Computed values

- W(N3)6 (P-3, trigonal), hydrogen interstitial: the study of a defect in HSE06 (with r2SCAN+rVV10's lattice and size correction) defect acceptor charge transition level (CTL) relative to EV from the HSE06 hybrid functional 2.76 eV, HSE06 trap depth of the deepest defect level, relative to the nearest band edge 0.92 eV, Hi donor depth below the CBM, calculated with the HSE06 hybrid functional 0.92 eV, HSE06 formation energy of H_i⁺ at the VBM (H2 gas reference) -1.20 eV